Calculated properties

r2SCAN+rVV10 predicts that alpha-molybdenum ditelluride (applied [11-20]–[0001] shear of +2.4%) has a mean NN distance of 2.718 Å, a shortest bond length from Mo to its first coordination sphere of 2.718 Å and a maximum distance from Mo to its first-shell neighbors of 2.723 Å.